## TiVSi4 in P2_1/m, monoclinic, Cr replacing vanadium, 1 of 4 replaced
GGA-PBEsol results
remark: doubtful: it includes the strain energy of another functional's geometry
ΔE_sub: 0.90 eV

## chalcopyrite LiGaTe2
HSEsol results
computed band-gap energy: 2.29 eV
experiment: band gap = 2.41 eV (chalcopyrite, single crystal, 298 K)

## ZnCdRh4O8 in F-43m
PBEsol+U results
CBM effective mass: 0.83 m0

## BiSb5Se6Te3, two-dimensional (2D) nanosheet
HSE results
remark: doubtful: it includes the strain energy of another functional's geometry
alloy formation energy referenced to the corresponding Bi2Se2Te and Sb2Se2Te sheets: -1.465 meV atom⁻¹

## Ba2AlTaO6 in Fm-3m, Hf substituting for Al, 1 in 4
HSE06+D3(BJ) results
remark: doubtful
net spin magnetisation per cell: 0.500 μ_B
highest spin magnetic moment among all atomic sites: 0.050 μ_B

## KNa3 in Fm-3m
GGA-PBEsol results
average volume per atom: 43.3 A^3/atom

## C15 ScIr2 in Fd-3m, cubic, neutral Ir-on-Sc antisite defect, 24 atoms per supercell
GGA-PBE results
electronic DOS in a window of about ±0.4 eV centered on the Fermi energy: 0.861 states/eV per atom

## AlIn2P2As in Cm, monoclinic
PET-MAD-S 1.6+D3(BJ) (machine-learned potential) results
average volume per atom: 24.4 A^3/atom

## rock-salt ZnO (110) in Fm-3m, cubic, 6.1 Å thick layer
PBE+D3 results
ionization energy: 5.31 eV
experiment: ZnO (P63mc): ionisation energy = 7.82 eV (photoemission threshold)

## Mg2ZnO3 in Immm, (001) surface, 18.2 Å film
GGA-PBE results
electron affinity: 2.90 eV

## Ga4SeS3 in Cm, monoclinic
r2SCAN+D3(BJ) results
average layer-to-layer distance: 7.814 Å

## 4Hc-TaSe2, P replacing Se (site 2 of 4), 1 of 24 replaced
PET-OMAD-S (machine-learned potential) results
remark: doubtful: it includes the strain energy of another functional's geometry
ΔE_sub: 1.31 eV

## WMoS3Se in Cm, monoclinic, Re replacing Mo (next to 5 S and 1 Se), 1 of 4 replaced
r2SCAN+D3(BJ) results
computed width of the largest electronic gap close to EF: 0.486 eV
computed energy of the lowest unoccupied state relative to the highest occupied state: 0.000 eV

## Ga4AlP5 in R3m, rhombohedral
LDA results
direction-averaged hole mass mh (harmonic mean): 0.222 m0

## In3GaTe2Se2 in Cm, monoclinic, two-dimensional (2D) nanosheet, number of layers: 2
PBE+D3(BJ) results
remark: doubtful
electron affinity: 4.45 eV

## Hf3GeO8 in P-43m, neutral F interstitial, 24-atom cell, from the pure elements
GGA-PBE results
formation enthalpy: 0.93 eV